Calculated properties

F-covered monoclinic HfO2(-111), 18.3 F atoms/nm², ligand transfer F* + Si(CH3)4 → CH3* + SiF(CH3)3, which hands CH3 to a top Hf atom (originally bonded to 5 F and 3 O), 1.31 nm² cell; r²SCAN+rVV10 (remark: other bonds change too; the starting site has a lower form; the surface is metastable, as it has a lower form); Bader atomic charge of the reacting hafnium atom in the transition-state structure: 2.71 e; Bader atomic charge of the reacting fluorine atom in the transition-state structure: -0.76 e; Bader atomic charge of the reacting silicon atom in the transition-state structure: 2.84 e; Bader atomic charge of the reacting carbon atom in the transition-state structure: -0.38 e